r²SCAN run on monoclinic CsHO4S, (001)-oriented surface, outermost layer H, subsurface O, from the bulk band edges finished: electron affinity (EA) = 0.7 eV
r²SCAN run on rhombohedral F6GeMg (R-3, rhombohedral), (01-12)-oriented surface, outermost layer F, subsurface 2 F, from the bulk band edges finished: electron affinity (EA) = 4.0 eV